[r2SCAN+rVV10] Al(NMe2)3 adsorbed on bare Si(100), with buckled dimers (p(2×2)), coverage 0.85 per nm², intact: shortest interfacial Al-Si bond, adsorbate Al to substrate Si = 2.43 Å, shortest interfacial N-Si bond, adsorbate N to substrate Si = 1.89 Å, largest change in Al-N bond length on adsorption = 0.299 Å, largest change in C-N bond length on adsorption = 0.044 Å, largest change in C-H bond length on adsorption = -0.010 Å